Computed values

compound  symmetry  system  method  remark  result
Ta2W3Mo2 intermetallic  No. 166  +1% biaxial strain in the (0001) plane  r2SCAN meta-GGA  -  volume per atom 16.5 Å^3/atom
MgY2HfO6 (magnesium yttrium hafnium oxide)  No. 146  -  HSE06 hybrid DFT  -  calculated energy gap 6.47 eV
Pb3Sn2HgSe6 (lead tin mercury selenide)  No. 12  -  HSE06 hybrid DFT  -  enthalpy of formation -0.44 eV per atom
Ti2CuAl  P21/m  -2.4% uniaxial strain along [100]  r2SCAN meta-GGA  -  longest Cu–X distance (X = first-shell neighbor) 2.916 Å; mean transverse normal strain 0.739 %
Hg4Se2STe  I-42m  -  PET-OMat-S (machine-learned potential)  -  single-crystal elastic constant C44 21.04 GPa; Poisson's ratio νH in the Hill approximation 0.350; isotropic aggregate VP 2.795 km/s; speed of sound (shear waves, polycrystal) 1.343 km/s; Debye temperature ΘD from the average sound velocity 142.8 K
Sc3CrN4 (scandium chromium nitride)  No. 13  -  r2SCAN meta-GGA  not the ground state  mean Cr-site bond distance (CN = 6) 2.167 Å
Al1 As4 Ga6 Sb3  No. 44  -  r2SCAN meta-GGA  -  hole effective mass mh* harmonically averaged over directions 0.094 mₑ
Se4 Te2 V3  No. 8  -  r2SCAN+D3(BJ)  -  unit-cell parameter a 13.79 Å; b-axis lattice constant 3.398 Å; c lattice constant 8.775 Å; crystal density 6.281 g/cm³; average nearest-neighbor distance ⟨dNN⟩ 2.470 Å; lattice parameter β (conventional cell) 111.4 degrees
Ag5Pd5Sn2 intermetallic  No. 25  Pmm2 order with 58% unlike pairs  DFT (PBEsol)  -  enthalpy of formation -0.23 eV per atom
SrIr2P2 (strontium iridium phosphide)  No. 139  +1.5% uniaxial strain along [110]  r2SCAN meta-GGA  -  volume per atom 18.8 Å^3/atom
Ag1 H4 N1 O4 W1  No. 82  -  HSE06+D3  -  photon energy at which the absorption coefficient reaches 10 μm⁻¹ 6.267 eV; reflectivity at 589 nm 6.097 %; RI at 589 nm 1.656; imaginary refractive index (589 nm) 0.000; RI at 193 nm 2.264; imaginary refractive index (193 nm) 0.401
ZnWO4 (zinc tungsten oxide)  No. 13  -1% biaxial strain in the (010) plane  HSE06 hybrid DFT  -  longest O–X distance (X = first-shell neighbor) 2.131 Å; out-of-plane strain ε⊥ for the (010) orientation 1.119 %
Cu7Ag intermetallic  No. 187  -1.5% biaxial strain in the (10-10) plane  r2SCAN meta-GGA  -  mean density of states in a window of roughly ±0.2 eV centred on EF 0.317 states/eV per atom; elastic strain energy 3.647 meV atom⁻¹; mean biaxial stress (tension positive) -3.143 GPa
BeZnTe2 (beryllium zinc telluride)  No. 8  -  DFT (PBEsol)  -  crystal density 5.500 g/cm³; average nearest-neighbor distance ⟨dNN⟩ 2.485 Å
RuCuAl intermetallic  No. 74  -  r2SCAN meta-GGA  -  enthalpy of formation -0.17 eV per atom
Ru2Cu4Al5In3 intermetallic  No. 5  -  DFT (PBEsol)  -  mean Ru-site bond distance (CN = 10) 2.667 Å